PET-OMAD-S (machine-learned potential) gives tetragonal Ba2NbTiO6 [P4/mmm] ((110) biaxial strain, ε = -1%) an energy relative to the unstrained cell of 2.838 meV/atom and a mean in-plane stress, positive in tension of -3.525 GPa.
r2SCAN meta-GGA predicts that PbCdS2 [P3m1] (at 1 GPa) (remark: doubtful) has a hole mass (harmonic mean over directions) of 0.684 m_e.
SevenNet-l3i5 (machine-learned potential) gives cubic V6FeAu [Pm-3] (remark: without LO-TO splitting) a top optical phonon of 242 cm⁻¹.
PW91 predicts that CaSn3Se2S2 [P4/mmm] (+2% biaxial strain in the (001) plane) has a calculated band gap of 0.00 eV.
DFT-LDA gives monoclinic Pb2CGe [Cm] ((100) biaxial strain, ε = -1%) (remark: doubtful) a density of states within about 0.4 eV of the Fermi level of 0.321 states/eV per atom.
DFT (PBE) gives rhombohedral Al4Cr3C6 [R-3m] a density of 4.197 g/cm³, a mean distance to the nearest neighbour of 2.009 Å, a lattice constant a of 3.200 Å, a lattice constant c of 44.97 Å and a mean distance from the Cr site to its 6 nearest neighbours of 2.160 Å.
rSCAN predicts that CsTlCl3 [Fm-3m] (+2% uniaxial strain along [110], other dimensions held) has a hole mass (harmonic mean over directions) of 0.596 m_e, an energy relative to the unstrained cell of 0.779 meV/atom and a uniaxial stress, positive in tension of 0.503 GPa.
DFT (PBEsol) gives hexagonal TiCd2 [P63/mmc] a lattice constant a of 5.536 Å, a lattice constant c of 8.775 Å, a density of 7.777 g/cm³ and a mean distance to the nearest neighbour of 2.839 Å.